First-principles data

aqueous conversion of [Cu(C8H4O4)(H2O)2]⁻ (T-shaped, singlet, ligand bound by 1 carboxyl O) to [Cu(C8H4O4)(H2O)]⁻ (linear, singlet, ligand bound by 1 carboxyl O), balanced by liquid water; ligand, in any protonation state: phthalate
functional: r2SCAN-D4/SMD//B3LYP-D4 with no outer waters
remark: not checked against measurements
standard free energy change ΔG° at 25 °C: -1.6 kJ mol⁻¹

GaN(0001):OH/H2O (3:1 over the surface Ga atoms), reaction O-H* + AlMe3 → O-AlMe2* + CH4 (first ligand exchange), 1.05 nm² cell
functional: rev-vdW-DF2//r2SCAN+rVV10
remark: not checked against measurements; other bonds change too; the polar slab has an unscreened field
energy of adsorption before reaction, with negative values for bound states: -1.14 eV

unsupported (-111) nanosheet comprising 6 cationic layers of m-ZrO2 (P21/c), bare, doped with 2 Gd for Zr and 1 O vacancy per 44 Å² cell, dopants in the second cation layer
functional: one-shot HSE06 on r2SCAN+rVV10 orbitals and geometries
remark: not checked against measurements; includes a move of the O vacancy to the surface; the k-mesh can miss a band edge; 4f levels left out
electron affinity (E_vac − E_C), near-dopant face: 2.03 eV

amorphous InGaZnO4 with 6.9 OH per nm², O atom (in a molecule with no bond to the surface; bonded to C; one of 6 alike) of intact adsorbed Mo(CO)6, coverage 0.86 per nm²
functional: r2SCAN+rVV10
remark: one small patch, and a learned potential made the glass; the surface is metastable, as it has a lower form
O–C bond length: 1.14 Å
vertical distance above the highest heavy atom of the adsorbate-free surface: 2.7 Å

clean amorphous HfO2 after replacing O with 2 F at 2.5 nm⁻², recoil ejection of HfF from the surface, kick along the outward normal to the group HfF as a whole, which has 2 Hf-O and 2 Hf-F bonds to the surface and whose Hf lies 1.83 Å below the highest atom, 1.19 nm² cell at 0 K
functional: r2SCAN
remark: not checked against measurements; a learned potential made the glass
energy cost of removing a neutral HfF group with both fragment and surface held rigid: 19.51 eV

aqueous species Te(C4H2O6)(OH)4²⁻, octahedral, singlet, ligand bound by 2 alcohol O; ligand, in any protonation state: L-tartrate
functional: B3LYP-D4/C-PCM with no outer waters
Te–ligand alcohol O bond length: 2.016 Å
smallest Te–O bond length to a hydroxido ligand: 1.949 Å
Te–OH bond length (max): 1.964 Å

2H-MoS2, N–N complex (N_S–N_S), 2H polytype, at the measured lattice, charge 0, D3h symmetry, local vibrational mode: the 2nd highest of 4, 2-fold degenerate
functional: RPBE
remark: the structure may be metastable in r2SCAN
harm. freq.: 659 cm^-1

a-In–Ga–Zn–O with cation ratio In:Ga:Zn = 1:4:1, Zn atom (bonded to 4 O; 3.21 Å from the defect) at interstitial H (charge -1; as H on metal; nearest metals Ga at 1.8 Å, In at 1.9 Å, Ga at 2.8 Å, Ga at 3.0 Å and Zn at 3.2 Å)
functional: HSE06 on r2SCAN geometries
remark: such values missed their lab check; a learned potential made the glass; usually not the lowest form at this charge
⁶⁷Zn C_Q: 20.1 MHz

stibnite Sb2S3, Sr substitutional on Sb, on the 4c site with 6 S neighbours at a mean 2.84 Å
functional: DD-RSH-CAM
remark: this method missed its lab check
(−1/+1) charge transition level above the VBM: 0.50 eV
(−1/+1) charge transition level below the CBM: 1.31 eV

beta-Si3N4 (0001) surface, 6.0 NH2/nm² + 6.0 NH/nm², reaction N-H* + Sb(OEt)3 → N-Sb(OEt)2* + EtOH (first ligand exchange), 1.50 nm² cell
functional: HSE06-D3(BJ)//r2SCAN+rVV10
remark: r2SCAN+rVV10 missed its lab check on barriers
activation barrier from the adsorbed state: 0.95 eV
apparent barrier referenced to separated reactants: -0.21 eV
reverse barrier from the adsorbed products: 0.79 eV
overall barrier height, largest energy difference between any state and a later, higher one, counting desorption: 0.95 eV

clean (100) facet of the cubic polymorph of TaN (distorted structure), C atom (bonded to 3 H and C; one of 4 alike) of intact adsorbed Zr(NEtMe)4, coverage 0.65 per nm²
functional: PBEsol ΔSCF on r2SCAN+rVV10 geometries
remark: not checked against measurements; the thin slab distorts; the surface is metastable, as it has a lower form; the slab is probably too thin, so it may be 0.4 eV off; the hole is probably overscreened in this small cell; a charge-transfer final state, so the main line may lie higher
core-level C 1s binding-energy shift (relative to C bonded to 3 H and C in gaseous Zr(NEtMe)4, after adding the adsorbate-free surface's work function): -0.28 eV

bare (010) surface of NiSi (space group Pnma, b < a and b < c), N atom (bonded to 2 C and Ta; N-C 1.45 to 1.46 Å, N-Ta 2.05 Å) of intact adsorbed Ta(NMe2)5, coverage 0.44 per nm²
functional: RPBE ΔSCF on r2SCAN+rVV10 geometries
remark: not checked against measurements; the thin slab distorts; the surface is metastable, as it has a lower form; at best metastable, as a reacted form is lower; a charge-transfer final state, so the main line may lie higher
core-level N 1s binding-energy shift (relative to N bonded to 2 C and Ta in gaseous Ta(NMe2)5, a mean over 5 such atoms, after adding the adsorbate-free surface's work function): 0.52 eV

subsurface interstitial O under the Pt(111) surface, the most weakly bound atom of an adsorbed layer of 4.2 O atoms/nm² (2 per cell), with the others left on the surface, most stable site up to 2.15 Å deep
functional: r2SCAN+rVV10 on rescaled rev-vdW-DF2 geometries
remark: the same calculation in rev-vdW-DF2 missed its lab check on pure metals
ΔE relative to on-surface O: 1.32 eV

amorphous gallium-zinc oxide (1:5 Ga:Zn), O atom (bonded to 1 Ga and 3 Zn at 1.83 to 2.34 Å), defect-free, quenched sample 4
functional: HSE06 on r2SCAN geometries
remark: such values missed their lab check; a learned potential made the glass
¹⁷O quadrupolar coupling constant C_Q: 3.50 MHz

*SiH(CH3)3 → *Si(CH3)3 + *H on Ru(0001) predosed with oxygen to 9.8 atoms nm⁻², 1.02 nm² cell
functional: RPBE//rev-vdW-DF2
remark: the clean surface's value is doubtful; it binds differently on the clean surface
change in transition-state energy from the clean surface, with both energies relative to the gas: -0.07 eV

C_O-H complex near the a-Al2O3/a-InGaZnO4 interface, 0.1 Å into the amorphous InGaZnO4 from interface 2
functional: TASK
remark: one site in one model; a metastable level in HSE06; the glass itself may hold the carrier; its depth differs with its charge; the same calculation in HSE06 missed its lab check
(0/-1) charge transition level above the VBM of amorphous InGaZnO4: 1.74 eV